Simulation summary

formula & symmetry & case & theory & remark & result \\
\hline
InGaZnO$_4$ (amorphous) & - & Ga atom (bonded to 4 O; 2.83 Å from the defect) at interstitial H (charge -1; as H on metal; nearest metals Zn at 1.8 Å, In at 2.0 Å, Ga at 2.8 Å, Ga at 3.1 Å and In at 3.2 Å) & HSE06 on r2SCAN geometries & such values missed their lab check; a learned potential made the glass; usually not the lowest form at this charge; the sign means little, as η is near 1 & ⁷¹Ga C_Q -14.6 MHz \\
gaseous PdCl⁺ & - & triplet, cation of: palladium monochloride & PBE0-D3(BJ)//ωB97X-D3(BJ) & the singlet is spin-contaminated, so the true gap is probably about twice this & triplet-to-singlet electronic energy change 0.17 eV \\
wurtzite AlN & - & C substitutional on Al ($\mathrm{C_{Al}}$), q = -1, C relaxed off-site, no electron–phonon scattering, defect density 1e20 cm⁻³ & r2SCAN + T-matrix and Boltzmann transport & this method missed its lab check on dopants that give free carriers & avg. phonon-defect scattering rate (ΔM only, f = 2 THz) 0.033 ns⁻¹; avg. phonon-defect scattering rate (ΔM only, f = 3 THz) 0.16 ns⁻¹; avg. phonon-defect scattering rate (ΔM only, f = 4 THz) 0.51 ns⁻¹; avg. phonon-defect scattering rate (ΔM only, f = 6 THz) 2.7 ns⁻¹; avg. phonon-defect scattering rate (ΔM only, f = 8 THz) 15 ns⁻¹; avg. phonon-defect scattering rate (ΔM only, f = 12 THz) 57 ns⁻¹ \\
a C dangling bond (backed by three C, a C on a Si site of the top layer) with added F near the interface of SiO2 on the polar faces of 4H-SiC (model 4) & - & 1.1 Å into the 4H-SiC from interface 1, the Si face, (0001), of 4H-SiC against SiO2 & r2SCAN & one site in one model; shallow levels aren't counted; a lower structure may be missing & energetically favoured defect charge q throughout the energy gap of 4H-SiC 0.00 e \\
tetragonal Au$_2$Be & I4/mmm & - & RPBE + Boltzmann transport & the same calculation in r2SCAN missed its lab check & a-axis phonon-limited resistivity at 295 K 9.18 micro-ohm cm; ρ$_{ph}$ along the c axis at 295 K 9.04 micro-ohm cm; direction-averaged phonon-limited resistivity at 295 K 9.13 micro-ohm cm \\
surface reaction CHCHC(O)CHCC(ads) + O(ads) → CCHC(O)CHCC(ads) + OH(ads) on Rh(211) & - & - & harmonic transition-state theory on RPBE//rev-vdW-DF2 & - & lg(k$_f$/s⁻¹) at 200 °C, site-normalised, unit coverages -3.2; lg(k$_f$/s⁻¹) at 300 °C, site-normalised, unit coverages -0.4; lg(k$_f$/s⁻¹) at 400 °C, site-normalised, unit coverages 1.6; log10 of the reverse rate constant in s⁻¹ at 300 °C, per site at unit coverages -5.5 \\
NH$_3$ adsorbed on a bare NiAl(110) slab & - & molecular adsorption, coverage 1.08 nm⁻² & r2SCAN+rVV10 & - & shortest bond from adsorbate N to surface Al 2.07 Å; largest change in nitrogen-hydrogen bond length on adsorption 0.005 Å \\
(Lu, Nb) co-doped monoclinic ZrO$_2$ (P21/c) with 3.12% Lu and 3.12% Nb on the cation sites & - & zero stress, one Zr$_{30}$LuNbO$_{64}$ special quasirandom structure (SQS) & r2SCAN+rVV10 & - & average Born effective charge of Lu 3.89 e; average Born effective charge of Zr 5.31 e; average Born effective charge of Nb 6.24 e; average Born effective charge of O -2.65 e \\
hexagonal B$_2$Zr & P6/mmm & migration of the Mo interstitial & r2SCAN & not checked against measurements & migration barrier within the (001) plane 1.71 eV; migration barrier in all three dimensions 1.82 eV; true interstitial energy above the ground-state configuration on a host lattice site 0.75 eV; diffusion barrier between interstitial sites, excluding paths that rest on a host atom's site 0.96 eV \\
SiCl$_2$I$_2$* → SiClI$_2$* + Cl* on the Si-terminated NiSi$_2$(111) surface & - & - & optB88-vdW//rev-vdW-DF2 & not checked against measurements & reaction energy for separately adsorbed reactants and products -1.18 eV \\
H_i in a-In-Ga-Zn-O (In:Ga:Zn = 2:1:1) & - & 171-atom model no. 2, E$_F$ = E$_{CBM}$, chemical potential from ½H$_2$ & DD-PBE0 & a learned potential made the glass; not checked against measurements & formation energy at the most stable site in charge state +1 -0.72 eV; formation energy of the charge -1 defect at its most stable site, with only hydrides counted in the -1 state 0.37 eV; formation energy at the energetically preferred site for a hydroxyl beside a pair of trapped electrons, net charge -1 -0.60 eV \\
dissociation of surface-bound cyclo[CH(SiCl$_3$)CHCHCHCH] into cyclo[CH(SiCl$_2$)CHCHCHCH]* and Cl* on NbSi$_2$(10$\bar{1}$2) terminated by Si & - & - & RPBE//rev-vdW-DF2 & the surface itself rearranges & E$_a$ from the adsorbed reactant 1.67 eV; transition-state level on the energy profile, with the gas-phase reactant as zero 1.64 eV \\